First-principles data

crystal & space group & system & functional & Bader charge of the Be atom (defect charge +1) [e] & Bader charge of the Be atom (defect charge -3) [e] \\
\hline
Ta3N5 & Cmcm & Be on Ta's site, on the 8f site with 6 N neighbours at a mean 2.09 Å & DFT (r2SCAN) & 1.75 & 1.73 \\